Within HSE06 on r²SCAN geometries, a Zn atom (bonded to 5 O; 3.20 Å from the defect) at interstitial H (charge -1; as a hydroxyl; nearest metals In at 2.5 Å, In at 2.7 Å, Ga at 2.9 Å, In at 3.0 Å and Ga at 3.0 Å) in low-density amorphous InGaZnO4 (5.53 g/cm³) (remark: such values missed their lab check; a learned potential made the glass; it may ionize in a larger cell; metals trap two of the electrons, and in HSE06 such forms are almost never as stable as charge +1) is found to have a ⁶⁷Zn NMR quadrupolar coupling parameter C_Q of 16.2 MHz.